DFT results

The (001) face of Sc2V3O8 [C2/m, #12] was studied in DFT (r2SCAN), where its surface energy equals 0.91 J/m^2.
CaBi2Ta2O9 [Cmc21] was studied in hybrid DFT (HSE06), where its calculated minimum direct band gap equals 4.33 eV.
Within r2SCAN+rVV10, Ca5Au2 [C2/c, #15] is found to have a density of 4.52 g/cm3, an energy above the convex hull of competing phases of -6 meV/atom, a cohesive energy Ec of 3.21 eV/atom and a density of states at the Fermi level of 0.76 per eV per atom.
TaNi5Zn2 [I4/mmm, #139] was studied in the Boltzmann equation for a metal (on r2SCAN's electron-phonon coupling, with PBEsol's spin-orbit correction), where its electron λ_mfp (300 K, r2SCAN, any SOC correction applied) equals 11.7 nm, its phonon-limited electrical resistivity at 300 K (r2SCAN, including any spin-orbit correction) equals 20.65 μΩ-cm, its r2SCAN resistivity of a square wire of width 8 nm at 300 K, including any spin-orbit correction equals 27.1 μΩ-cm, its Drude relaxation time at 300 K (r2SCAN, with any spin-orbit correction) equals 25.2 fs, its electrical resistivity anisotropy ratio (max/min) equals 1.80 and its intrinsic (phonon-limited) resistivity along the easy transport direction at 300 K equals 17.59 μΩ-cm.